DFT results

| formula | symmetry | system | theory | result |
|---|---|---|---|---|
| LaMoO$_4$ | I4$_1$/a | - | r2SCAN+U | hole effective mass in the ab plane 4.5 mₑ; m$_h$* (∥ c) 4.0 mₑ |
| YMnAl$_2$ | Cmcm | - | r2SCAN | V$_{zz}$ at the Al nucleus 1.86 ×10²¹ V/m²; Al quadrupolar asymmetry parameter η$_Q$ 0.09; Al quadrupolar coupling constant C$_Q$ (absolute value) 6.58 MHz; highest Al NQR frequency 1.97 MHz |
| KYMgBr$_6$ | P$\bar{3}$1c | - | r2SCAN+rVV10 | first-neighbor distance r(Mg–Br) 2.68 Å; first-neighbor distance r(Y–Br) 2.79 Å; first-neighbor distance r(K–Br) 3.22 Å |
| Sr$_3$IrC$_4$ | C2/m | 193Ir Mössbauer effect | r2SCAN | iridium isomer shift referenced to metallic iridium 1.38 mm/s |
| C8H6BCl2N | P-1 | - | r2SCAN+rVV10 | ΔE(VB1–VB2) 0.03 eV |
| ScO | P6$_3$/m | - | HSE06 | theoretical bandgap energy 0.00 eV |
| ScHfNi$_2$Al$_4$ | Amm2 | - | r2SCAN | C11 195 GPa; C12 114 GPa; C13 73.3 GPa; C22 242 GPa; C23 56.9 GPa; C33 250 GPa |
| SrCu$_9$Ga$_4$ | I4/mcm | - | r2SCAN | atomic volume 14.4 A^3/atom |
| MnAlGe | Cm | - | r2SCAN | heat of formation -0.07 eV/atom |
| Y$_2$Cu$_2$Ga | Immm | - | r2SCAN | heat of formation -0.41 eV/atom |
| Ru$_4$InSn$_6$ | I$\bar{4}$2m | - | r2SCAN | Bader partial charge averaged over Ru sites -0.74 e; Bader partial charge averaged over In sites 0.45 e; Bader partial charge averaged over Sn sites 0.42 e |
| SrLaPt$_2$Zn$_2$ | P$\bar{3}$m1 | - | r2SCAN | first-neighbor distance r(Pt–Zn) 2.55 Å; first-neighbor distance r(La–Pt) 3.15 Å; first-neighbor distance r(Sr–Zn) 3.30 Å |
| Gd$_3$Si$_2$O$_8$Br | Ima2 | - | r2SCAN | n-type DOS effective mass 24 mₑ; effective density of states for electrons at T = 300 K 3e+21 per cm³; CB1–CB2 separation within the CBM spin channel 0.00 eV; hole mass 2.1 mₑ; hole DOS effective mass 4.4 mₑ; effective valence band density of states (300 K) 2.3e+20 per cm³ |
| CuNiSeS | R3m | - | r2SCAN | Cu 3d electron count per atom (filled states) 9.6; E$_F$-referenced center of mass of the occupied Cu 3d partial DOS -2.67 eV; Ni 3d electron count per atom (filled states) 8.6; E$_F$-referenced center of mass of the occupied Ni 3d partial DOS -2.34 eV; Se 4p electron count per atom (filled states) 4.6; E$_F$-referenced center of mass of the occupied Se 4p partial DOS -3.79 eV |
| Ca$_2$NiSn$_6$ | Amm2 | - | r2SCAN | Ni 3d electron count per atom (filled states) 9.0; E$_F$-referenced center of mass of the occupied Ni 3d partial DOS -1.84 eV; Sn 5s electron count per atom (filled states) 1.5; E$_F$-referenced center of mass of the occupied Sn 5s partial DOS -7.18 eV; Sn 5p electron count per atom (filled states) 2.9; E$_F$-referenced center of mass of the occupied Sn 5p partial DOS -2.58 eV |
| Sr$_2$LaPtO$_6$ | P2$_1$/c | - | r2SCAN | theoretical bandgap energy 0.00 eV |
| Rh$_3$PdPt$_4$ | I4/mmm | - | r2SCAN | N(E$_F$) 1.44 per eV per atom |
| Hf$_5$Ni$_2$Pt | Ibam | - | r2SCAN | energy width ΔE of the hyperbolic window 0.00 eV; mean interband ε″ (800–2500 nm) 48 |
| Rb₂KPuCl₆ | P2₁/c | - | r2SCAN+U | plutonium 5f band centre (filled states only, valence band top at zero) -0.54 eV; Cl 3p electron count per atom (filled states) 5.6; chlorine 3p band centre (filled states only, valence band top at zero) -2.63 eV |
| Mg(HF2)2 | Fddd | - | r2SCAN shifted to the HSE06 gap | refractive index at 589 nm for light polarized along a 1.43; n (E ∥ b, λ = 589 nm) 1.41; refractive index along the c axis at 589 nm 1.36 |
| Ba$_6$Pd$_2$Au | C2/m | - | r2SCAN+rVV10 | C11 18.0 GPa; C12 10.8 GPa; C13 9.8 GPa; C22 27.3 GPa; C23 8.7 GPa; C33 22.2 GPa |
| C$_{20}$H$_{28}$CuNa$_2$O$_{26}$ | C2/m | - | r2SCAN+rVV10 shifted to the HSE06 gap | 589 nm refractive index along an indicatrix axis inclined at 25° to a 1.44; n at 589 nm along the indicatrix axis 38° from the crystallographic c axis 1.71; n (E ∥ b, λ = 589 nm) 1.74 |
| Na$_4$ZnCr$_3$O$_8$ | R$\bar{3}$m | - | r2SCAN+U | Bader partial charge averaged over Na sites 0.86 e; Bader partial charge averaged over Zn sites 1.34 e; Bader partial charge averaged over Cr sites 1.89 e; Bader partial charge averaged over O sites -1.31 e |
| KSrVF6 | P-31c | - | r2SCAN+U | n-type DOS effective mass 17 mₑ; effective density of states for electrons at T = 300 K 1.8e+21 per cm³; CB1–CB2 separation within the CBM spin channel 0.00 eV; energy distance to the bottom of the conduction band of opposite spin 1.22 eV; hole DOS effective mass 29 mₑ; effective valence band density of states (300 K) 4e+21 per cm³ |